Task: estimate the HSE06 on r²SCAN geometries result for an O atom (bonded to 1 Ga and 3 Zn at 1.82 to 2.13 Å) in amorphous Ga-Zn oxide (Ga:Zn = 1:1) (defect-free, quenched sample 6) (remark: such values missed their lab check; a learned potential made the glass).
Answer: ¹⁷O C_Q 3.24 MHz

Q: What does HSE06 on r²SCAN geometries give for an O atom (bonded to 1 In and 2 Ga; 2.99 Å from the defect) at interstitial H (charge -1; as a hydroxyl; nearest metals Ga at 2.3 Å, Ga at 2.5 Å, In at 2.5 Å, Ga at 2.9 Å and In at 3.0 Å) in amorphous InGaO_x (In/Ga = 1/2) (remark: such values missed their lab check; a learned potential made the glass; metals trap two of the electrons, and in HSE06 such forms are almost never as stable as charge +1; includes a lasting rearrangement of the glass)?
A: The ¹⁷O C_Q is 5.23 MHz.